DFT results

NaYCu2O4 (I4/mmm) by HSE06 (remark: without spin-orbit coupling) → hole density-of-states effective mass (HSE06) 5.19 m₀, valence band complexity factor Nv*K* from HSE06 23.0, smallest eigenvalue of the HSE06 hole effective mass tensor 0.43 m₀, minimum same-k energy spacing between the topmost valence band and the next near the valence band maximum in HSE06 0.64 eV, assured Nv*K* for holes (HSE06) 23.0, assured DOS mass md* for holes from HSE06 5.19 m₀
BeGeP₂ (Pmc2₁) by HSE06 with spin-orbit coupling where it matters, at 300 K → hole density-of-states effective mass (HSE06) 0.47 m₀
TlF-I by HSE06 with spin-orbit coupling where it matters, at 300 K → hole density-of-states effective mass (HSE06) 13.11 m₀
NaY₂Mg₂AsS₄ (C2/m), carriers: holes by HSE06 with spin-orbit coupling where it matters, at 300 K → hole density-of-states effective mass (HSE06) 0.98 m₀